α-cristobalite SiO₂(101) surface with 4.9 single silanol groups/nm², reaction O-H* + POCl3 → O-POCl2* + HCl (first ligand exchange), 1.63 nm² surface cell by r2SCAN+rVV10 (remark: charges from the smooth valence density) → Bader charge of the reacting O atom at the transition state -1.50 e, Bader charge of the reacting H atom at the transition state 0.67 e, Bader charge of the reacting P atom at the transition state 3.00 e, Bader charge of the reacting Cl atom at the transition state -0.53 e